formula & system & functional & remark & segregation energy from the same defect in bulk CoSi2 (negative if bound) [eV] \\
\hline
diffusion of the interstitial F along the coincidence interface of Si-terminated CoSi2(111) with β-Si3N4(0001) & lattices matched 4:1 by surface cells, in-plane rotation 0°, Si3N4 lattice strained to fit by -1.2% and -1.2% & RPBE & the same calculation in r2SCAN missed its lab check; an idealized interface; some host atoms leave their sites in the lowest form; depends on the coverage, as the cell is narrow & -1.59 \\
diffusion of the Si vacancy along the coincidence interface of Si-terminated CoSi2(111) with Si-terminated 3C-SiC(111) & lattices matched 9:13 by surface cells, in-plane rotation 13.9°, SiC lattice strained to fit by 1.5% and 1.5% & RPBE & the same calculation in r2SCAN missed its lab check; an idealized interface & -0.59 \\